First-principles data

Compound  Symmetry  System  Method  Result
AgCaSb  Pnma, #62  under biaxial strain of +1.5% in the (001) plane, other dimensions fixed  DFT-r2SCAN  median energy of optical transitions 2.879 eV; E_strain 4.050 meV per atom; average in-plane stress (σ_xx + σ_yy)/2 (tensile > 0) 1.719 GPa
GaBi3S3Te3  Pm, #6  -  rev-vdW-DF2  median energy of optical transitions 2.529 eV
InScS3  Cmc21, #36  -  TASK  median energy of optical transitions 6.178 eV
InCuSr2O3S  P4/nmm, #129  -  vdW-DF-cx  median energy of optical transitions 6.087 eV
Xe  Fmmm  -  HSE06+BSE  median energy of optical transitions 8.191 eV
TaLi7O6  R3, #146  [0001], [11-20] shear strain component = +2.25%  SCAN  median energy of optical transitions 9.647 eV
ZnTlI3  C2/m, #12  -  rev-vdW-DF2  median energy of optical transitions 5.007 eV; reciprocal of the direction-averaged inverse hole effective mass 0.861 m_0
Al4CO4  Cmc21, #36  -1% [100] uniaxial strain  HSE06+BSE  median energy of optical transitions 8.603 eV